Calculated properties

r²SCAN on HSE06 geometries run on rutile (titanium dioxide), titanium-site chromium, charge 0, spin 1, about C2 symmetry, nucleus: Ti with 6 O at 1.85 to 2.09 Å, 3.55 Å from the atom with the most spin, mean of 2 alike (remark: not checked against measurements) finished: ⁴⁷Ti QCC = -21.9 MHz
DD-PBE0 on HSE06 geometries run on antiferrodistortive strontium titanate, titanium-site technetium, charge -1, spin 1, about C2h symmetry, nucleus: Ti with 6 O at 1.92 to 1.99 Å, 3.9 Å from the atom with the most spin, mean of 2 alike (remark: not checked against measurements; some of the distortion may be the host's own; the sign means little, as η is near 1) finished: ⁴⁷Ti QCC = 2.30 MHz